Computed values

γ-CuCl, (110)-plane biaxial strain: -0.75% by HSE06 -> calculated band gap 2.34 eV; vs measured: unstrained CuCl (F-43m): band gap 3.39 eV (low temperature, exciton energy plus binding energy, exciton spectroscopy)
tetragonal MnFeCo$_6$ in P4/mmm, #123, (110)-plane biaxial strain: +0.8% by SevenNet-0 (machine-learned potential) -> volume 11.0 Å³/atom
orthorhombic KScSn$_2$O$_6$ in Amm2, #38, P = 16 GPa by r2SCAN -> lattice constant a 7.856 Å, lattice constant b 5.479 Å, lattice constant c 5.631 Å, density 5.721 g/cm³, mean distance to the nearest neighbour 2.048 Å, shortest distance from Sc to its first shell of neighbours 2.046 Å
Cd5Hg3S7Se in R3m, +3% uniaxial strain along [0001] by PBE -> lattice constant a 4.200 Å, lattice constant c 85.54 Å, density 5.593 g/cm³, mean distance to the nearest neighbour 2.598 Å, shortest distance from S to its first shell of neighbours 2.585 Å, longest distance from S to its first shell of neighbours 2.620 Å
α-cristobalite GeO2 in P41212 by PBE+D3 -> energy relative to the P6222 structure -82.66 meV/atom
RbC8 in Fddd, -0.75% uniaxial strain along [010] by PBE (remark: doubtful) -> density of states within about 0.4 eV of the Fermi level 0.190 states/eV per atom
trigonal NbMoN$_2$ in P3m1, #156, P = 4 GPa by PBE -> density of states within about 0.2 eV of the Fermi level 0.616 states/eV per atom
LaPd2As2 in P4/mmm by PBE+U -> density of states within about 0.2 eV of the Fermi level 0.385 states/eV per atom
trigonal NbMoSe$_2$S$_2$ in P3m1, #156, P3m1-ordered, unlike-pair fraction 10% by PET-OMAD-S (machine-learned potential) (remark: doubtful: it includes the strain energy of another functional's geometry) -> energy relative to the P3m1 order with 40% unlike pairs 3.365 meV/atom
cubic AsTe in Fm$\bar{3}$m, #225, +0.8% [111] uniaxial strain by PBEsol (remark: doubtful) -> density of states within about 0.2 eV of the Fermi level 0.537 states/eV per atom, mean Fermi velocity 14.80 10⁵ m/s
Ge3Si7 in R3m by GFN1-xTB (tight binding) (remark: doubtful: the gap is so narrow that the bands may be inverted) -> hole mass (harmonic mean over directions) 0.268 m_e
tetragonal ordered Ta$_{0.5}$Nb$_{0.5}$Ru in P4mm, #99, P = 8 GPa by WC (remark: doubtful: the average over energy may be far from the value at the Fermi level itself, and can even change the other way) -> density of states within about 0.4 eV of the Fermi level 0.860 states/eV per atom